First-principles data

## Na4BeAs2 (space group R-3m)
GGA-PBEsol results
remark: without LO-TO splitting
highest zone-center phonon frequency: 801 cm⁻¹

## SbSe2S3F (space group P1)
PET-MAD-S 1.6+D3(BJ) (machine-learned potential) results
remark: without LO-TO splitting
highest zone-center phonon frequency: 456 cm⁻¹

## NbRhCo4 (space group F-43m)
DFT-LDA results
net magnetic moment: 0.92 μB per atom

## ScZnAg2 (space group P4mm)
DFT-LDA results
volume: 16.6 Å³ per atom

## Ga3AlNAs3 (space group Amm2)
r²SCAN results
lowest optical phonon at the zone centre (negative if imaginary): 54.19 cm⁻¹

## Sn3Ge5 (space group P-4m2), ε_biax = -1.5% in the (110) plane
r²SCAN results
density of states within about 0.2 eV of the Fermi level: 0.027 states/eV per atom
energy relative to the unstrained cell: 4.024 meV/atom
mean in-plane stress, positive in tension: -1.614 GPa

## GeSnS2Se2 (space group Cm)
DFT-LDA results
volume: 21.6 Å³ per atom

## BaHfBi2 (space group R-3m)
GGA-PBEsol results
remark: without LO-TO splitting
highest zone-center phonon frequency: 124 cm⁻¹